Computed values

Within r2SCAN, ThZr2O6 (space group #12) is found to have a static dielectric constant of 18.
Rb2MgCl2Br2 (space group #139) was studied in PBEsol, where its static dielectric constant equals 7.
As measured, AlP (F-43m) has a static permittivity of 9.8 (zincblende). zinc-blende AlP (space group F-43m) was studied in PBEsol, where its static dielectric constant equals 11.
Within PBEsol, Li2SiSe3 (space group #36) is found to have a static dielectric constant of 8.